TiCu2Al3 (space group Pm), neutral Cu vacancy (9-fold site), 24-atom cell by PBEsol => near-Fermi-level density of states (DOS, window half-width ≈ 0.4 eV) 0.467 states/eV per atom
cubic tricopper silicide(111) slab (space group Pm-3m), t_film = 10.4 Å by r²SCAN+rVV10 => near-Fermi-level density of states (DOS, window half-width ≈ 0.2 eV) 0.353 states/eV per atom
cubic CoPt3 (space group Pm-3m), Fe_Co defect, 1 in every 8 substituted by HISS (remark: doubtful: the cells may be in different spin or electronic states, so their differences needn't come from the stated change) => net spin magnetic moment per cell 29.59 μ_B
Fe3Ni4Al (space group C2/m), Ga substituting for Al, 1 in 4 by PBEsol => substitution energy 0.38 eV
Ta2SnSe4 (space group Imm2) by PBEsol => elastic Debye temperature θ_D 237.4 K
RaCrS2, (001)-oriented film, ~9 Å thick, indexed on the ordered crystal's axes, outermost S replaced by O by HSEsol => theoretical E_gap 0.00 eV
orthorhombic Nb8RuAl3C4 (space group Imm2), neutral v_C defect (site 2 of 2), calculated in a cell of 32 atoms by r²SCAN+SOC => near-Fermi-level density of states (DOS, window half-width ≈ 0.4 eV) 0.477 states/eV per atom
tetragonal Cd4ZnTe5(100) slab (space group I-4), t_film = 20.2 Å by GAM => theoretical minimum vertical band gap 0.817 eV; vs experiment: Cd0.8Zn0.2Te (alloy, F-43m): optical gap 1.57 eV (300 K, transmission cut-on energy, optical transmission)
rhombohedral HfPt2S6 (space group R-3), two-dimensional crystal, layer number N = 1 by r²SCAN+D3(BJ) => electron affinity (EA) 4.68 eV
HfNbIn (space group I4mm), neutral In vacancy, 27-atom cell, from the pure elements by r²SCAN+D3(BJ) => defect formation enthalpy ΔH_f 2.42 eV
orthorhombic YHf2N3 (space group Immm), neutral Hf_Y defect, vs. pure elements, 30 atoms/cell by r²SCAN => defect formation enthalpy ΔH_f 0.34 eV
cubic tantalum dihydride(111) slab (space group Fm-3m), t_film = 10.4 Å by r²SCAN => surface energy per unit area 1.11 J/m2
trigonal Pb2SnSTe2(11-20) slab (space group P3m1), t_film = 11.0 Å by r²SCAN => surface energy per unit area 0.30 J/m2
clinopyroxene NaFeGe2O6(001) slab, t_film = 7.9 Å by MS1 (remark: not the ground state) => largest local spin magnetic moment μ_spin 4.120 μ_B
Hf6Ga2N (space group P-3m1) by rVV10 => enthalpy of formation -0.52 eV/atom
monoclinic HgGa2Se2(010) slab (space group C2/m), t_film = 7.5 Å by LDA => electron affinity (EA) 4.11 eV